Simulation summary

According to harmonic transition-state theory on r2SCAN+rVV10//rev-vdW-DF2, the reaction IrO(EtCp)* → Ir(EtCp)* + O* on Ir(111) (remark: the same calculation in rev-vdW-DF2 missed its lab check on barriers; an adsorbate's ring lies on the surface, and has nearly left its metal) has a log10 of the forward rate constant in s⁻¹ at 200 °C of 8.5, a log10 of the forward rate constant in s⁻¹ at 300 °C of 9.5 and a log10 of the forward rate constant in s⁻¹ at 400 °C of 10.2.
According to harmonic transition-state theory on r2SCAN+rVV10//rev-vdW-DF2, the reaction Mo(cyclo[CCHCHCHCH])(CH2CHCH2)(CO)2* → Mo(CH2CHCH2)(CO)2* + cyclo[CCHCHCHCH]* on Mo(321) (remark: the same calculation in rev-vdW-DF2 missed its lab check on barriers; an adsorbate's ring lies on the surface, and has nearly left its metal; the saddle has no imaginary mode on a rigid slab) has a log10 of the forward rate constant in s⁻¹ at 200 °C of 3.2, a log10 of the forward rate constant in s⁻¹ at 300 °C of 4.9 and a log10 of the forward rate constant in s⁻¹ at 400 °C of 6.1.
According to harmonic transition-state theory on optB88-vdW//rev-vdW-DF2, fluorine-assisted abstraction BH3* + F* → BH2* + HF* on Rh(111) precovered with 11.9 F per nm² (1.01 nm² surface supercell) (remark: the same calculation in rev-vdW-DF2 missed its lab check on clean surfaces' barriers; only an estimate, as no saddle converged) has a log10 k_fwd (s⁻¹ per site, unit coverages) at 200 °C of 9.0, a log10 k_fwd (s⁻¹ per site, unit coverages) at 300 °C of 9.8 and a log10 k_fwd (s⁻¹ per site, unit coverages) at 400 °C of 10.3.
According to harmonic transition-state theory on rev-vdW-DF2, the reaction Ru(C2H5)Cp(CO)2* → RuCp(CO)2* + C2H5* on Ru(10-15) precovered with 11.8 H per nm² (1.69 nm² surface supercell) (remark: this method missed its lab check on clean surfaces' barriers; may be too fast, as any rise to the separated fragments isn't counted) has a log10 of the forward rate constant in s⁻¹ at 200 °C of 8.0, a log10 of the forward rate constant in s⁻¹ at 300 °C of 8.7, a log10 of the forward rate constant in s⁻¹ at 400 °C of 9.3 and a common logarithm of the reaction probability per surface collision from the gas phase at 300 °C, layer blocking not included of 0.0.